Task: estimate the the study of doping limits (r2SCAN, against HSE06's band edges) result for Be2SnSiP4 in I-4.
Answer: upper limit of the Fermi level under n-type doping, measured down from the CBM -0.001 eV and E_pin(p-type) − E_VBM -0.05 eV

Task: estimate the the study of doping limits (r2SCAN, against HSE06's band edges) result for Ta3NbV4O20 (tantalum niobium vanadium oxide) in Pm.
Answer: upper limit of the Fermi level under n-type doping, measured down from the CBM -0.14 eV and E_pin(p-type) − E_VBM 1.65 eV

Q: What does the study of doping limits (r2SCAN, against HSE06's band edges) give for Al2SbP in P-4m2?
A: The upper limit of the Fermi level under n-type doping, measured down from the CBM is -0.83 eV and the E_pin(p-type) − E_VBM is -0.61 eV.

Task: estimate the the study of doping limits (r2SCAN+rVV10, against HSE06's band edges) result for MgHg3S4 (magnesium mercury sulfide) in P-43m.
Answer: upper limit of the Fermi level under n-type doping, measured down from the CBM -0.42 eV, E_pin(p-type) − E_VBM 0.37 eV and max(n-type doping limit below CBM, p-type doping limit above VBM) 0.37 eV